Calculated properties

| compound | symmetry | system | theory | remark | result |
|---|---|---|---|---|---|
| Ag1 Al1 Mg2 | P6<sub>3</sub>/mmc | - | HSE06 hybrid DFT | - | density of states within about 0.2 eV of the Fermi level 0.222 states/eV per atom |
| Ni1 Sc1 | Pm-3m | - | OFR2 | - | density of states within about 0.2 eV of the Fermi level 0.638 states/eV per atom; mean Fermi velocity 6.290 10⁵ m/s |
| AlB2-type tantalum diboride | P6/mmm | +1.2% uniaxial strain along [11-20] | PET-MAD-S 1.6 (machine-learned potential) | - | lowest optical phonon at the zone centre (negative if imaginary) 409.3 cm⁻¹ |
| Bi1 Hg1 Na1 Sr1 | F-43m | -1.5% biaxial strain in the (001) plane | PET-MAD-S 1.6 (machine-learned potential) | - | volume 31 Å³ per atom |
| Ag3 F7 Fe1 | Cmmm | - | r2SCAN meta-GGA | - | density of states within about 0.4 eV of the Fermi level 0.360 states/eV per atom; spin polarisation near the Fermi level 55.41 %; largest spin moment on one atom 4.246 μB |
| Cs4CrTe4 | I-42m | - | MS2 | doubtful: it includes the strain energy of another functional's geometry | energy of formation -0.8 eV per atom |
| Br6 Cs1 Ge1 Sb1 | P312 | - | r2SCAN meta-GGA | - | volume 41 Å³ per atom |
| O8 Ti1 Zr3 | P-43m | +2.4% biaxial strain in the (001) plane | MN15-L | doubtful | hole mass (harmonic mean over directions) 2.471 m_e |